DFT results

Task: estimate the DFT-HSE06 result for a Ge-for-As substitution (next to 4 In) in In3GaPAs3 in P1 (1 in 12) (remark: doubtful: it includes the strain energy of another functional's geometry).
Answer: substitution energy 1.85 eV